DFT (PBEsol) predicts that trigonal TaSi4C3Ge2 (#156) (at 0.5 GPa) has a mean density of states in a window of roughly ±0.2 eV centred on EF of 0.305 states/eV per atom.

PET-OMat-S+D3(BJ) (machine-learned potential) predicts that Ba4Hf3ZrS12 (P-1) (-2% uniaxial strain along [001]) has a volume of 24.1 Å³ per atom.